Compound & Space group & Case & Method & Remark & Result \\
\hline
V$_2$TeO$_7$ & P2$_1$2$_1$2$_1$, no. 19 & - & r2SCAN & - & crystallographic density D$_x$ 3.46 g/cm³; E$_{hull}$ (compound itself excluded from the hull) 14 meV atom⁻¹; crystal binding energy relative to isolated atoms 5.19 eV atom⁻¹ \\
Cs2RbLi2Te2 & P4/nmm & - & r²SCAN+rVV10 & - & K$_0$ 10 GPa \\
Ca2RbAsBr2 & P-3m1, trigonal & - & r²SCAN+rVV10 & - & magnetic moment 0.00 μB per atom \\
KBiO(SO$_4$) & P$\bar{1}$, no. 2 & (010)-oriented surface & r2SCAN & - & surface energy 0.27 J/m² \\
Ag$_{12}$RuO$_4$(PO$_4$)$_3$ & F23, no. 196 & - & r2SCAN & the magnetic order is undecided & magnetic moment 0.04 μB per atom \\
neodymium ruthenium silicide NdRuSi & P4/nmm, no. 129 & face: (0 0 1) & r²SCAN+rVV10 & - & relative area of the {001} form in the equilibrium morphology 47 % \\
lithium silver arsenide Li$_2$AgAs & Cmcm, no. 63 & - & r²SCAN+rVV10 & - & crystallographic density D$_x$ 4.66 g/cm³; E$_{hull}$ (compound itself excluded from the hull) 47 meV atom⁻¹; crystal binding energy relative to isolated atoms 2.87 eV atom⁻¹ \\
Cs2SnTe4 & Pnma & - & PBEsol & - & K$_0$ 18 GPa \\
Hf$_3$Ge$_2$As$_4$ & Pnma, no. 62 & (102)-oriented surface & r²SCAN+rVV10 & - & workfunction 4.71 eV \\
cobalt rhodium zinc telluride CoRhZnTe & P$\bar{4}$m2, no. 115 & - & r2SCAN & - & K$_0$ 36 GPa \\
rubidium lanthanum palladium arsenide Rb$_2$LaPd$_5$As$_2$ & Cmcm, no. 63 & - & r2SCAN & - & shear modulus of elasticity 13 GPa; E 36 GPa \\
cesium magnesium iodide Cs$_2$MgI$_4$ & I4/mmm, no. 139 & - & r²SCAN+rVV10 & - & atomic volume 45.0 A^3/atom \\
Cs3SiB11H2 & I4mm & - & HSE06 & - & calculated direct gap E$_g$^dir 0.57 eV \\
Ca2Pt & Pnma & - & r2SCAN & - & crystallographic density D$_x$ 5.86 g/cm³; E$_{hull}$ (compound itself excluded from the hull) 12 meV atom⁻¹; crystal binding energy relative to isolated atoms 4.09 eV atom⁻¹; total density of states (TDOS) at E$_F$ 0.32 per eV per atom \\
nickel platinum silicide NiPt$_2$Si$_6$ & Immm, no. 71 & - & r2SCAN & - & K$_0$ 164 GPa \\
cadmium beryllium telluride CdBe$_3$Te$_4$ & I$\bar{4}$2m, no. 121 & - & r²SCAN+rVV10 & - & K$_0$ 56 GPa \\